| compound | system | theory | remark | result |
|---|---|---|---|---|
| gaseous Bi(NH2)3 | name: triamidobismuth | r2SCAN-D4//ωB97X-D3(BJ) | not checked against measurements; the ion is at best metastable | anion vertical electron detachment energy (VEDE) 0.91 eV |
| gaseous Ir(acac) | name: (acetylacetonato)iridium | ωB97M-V//ωB97X-D3(BJ) | not checked against measurements; a ground state's spin is unsure; not a one-electron transition, so may not be a spectrum's first strong band | anion vertical electron detachment energy (VEDE) 1.18 eV |
| gaseous WF6(SMe2) | name: (dimethyl sulfide)hexafluorotungsten | r2SCAN-D4//ωB97X-D3(BJ) | not checked against measurements; lacks the spin-orbit correction | VDE of the anionic complex of weakly interacting fragments 3.16 eV |
| gaseous RhF2(NH2) | name: amidodifluororhodium | CCSD(T)//ωB97X-D3(BJ) | not checked against measurements | anion vertical electron detachment energy (VEDE) 3.11 eV |
| gaseous LaCp2 | name: bis(cyclopentadienyl)lanthanum | ωB97M-V//ωB97X-D3(BJ) | not checked against measurements; a ground state's spin is unsure; spin-contaminated; not a one-electron transition, so may not be a spectrum's first strong band | anion vertical electron detachment energy (VEDE) 0.36 eV |
| gaseous ZrF4(thf) | name: tetrafluoro(tetrahydrofuran)zirconium | ωB97M-V//ωB97X-D3(BJ) | not checked against measurements; the ion is at best metastable | anion vertical electron detachment energy (VEDE) 1.00 eV |
| gaseous NS | name: nitrogen monosulfide | B2GP-PLYP-D3(BJ)//ωB97X-D3(BJ) | not checked against measurements; spin-contaminated | anion vertical electron detachment energy (VEDE) 1.64 eV |
| gaseous Y(EtCp) | name: (ethylcyclopentadienyl)yttrium | B2GP-PLYP-D3(BJ)//ωB97X-D3(BJ) | not checked against measurements; spin-contaminated | anion vertical electron detachment energy (VEDE) 0.26 eV |
| gaseous ZnMeF | name: fluoro(methyl)zinc | PBE0-D3(BJ)//ωB97X-D3(BJ) | not checked against measurements; the ion is at best metastable | anion vertical electron detachment energy (VEDE) 0.93 eV |
| gaseous CF3COMe | name: 1,1,1-trifluoroacetone | r2SCAN-D4//ωB97X-D3(BJ) | not checked against measurements | anion vertical electron detachment energy (VEDE) 1.06 eV |
| gaseous VOCl2 | name: dichlorooxovanadium | B2GP-PLYP-D3(BJ)//ωB97X-D3(BJ) | not checked against measurements; spin-contaminated | anion vertical electron detachment energy (VEDE) 3.00 eV |
| gaseous CoF | name: cobalt monofluoride | CCSD(T)//ωB97X-D3(BJ) | not checked against measurements | anion vertical electron detachment energy (VEDE) 1.73 eV |
| gaseous ReS | name: rhenium monosulfide | PBE0-D3(BJ)//ωB97X-D3(BJ) | not checked against measurements; includes a large, rough spin-orbit shift | anion vertical electron detachment energy (VEDE) 1.92 eV |
| gaseous ZrF(NMe2) | name: (dimethylamido)fluorozirconium | PBE0-D3(BJ)//ωB97X-D3(BJ) | not checked against measurements | anion vertical electron detachment energy (VEDE) 0.62 eV |
| gaseous WCpH2 | name: (cyclopentadienyl)dihydridotungsten | ωB97M-V//ωB97X-D3(BJ) | not checked against measurements | anion vertical electron detachment energy (VEDE) 1.06 eV |
| gaseous Ru(acac) | name: (acetylacetonato)ruthenium | r2SCAN-D4//ωB97X-D3(BJ) | not checked against measurements; not a one-electron transition, so may not be a spectrum's first strong band | anion vertical electron detachment energy (VEDE) 1.17 eV |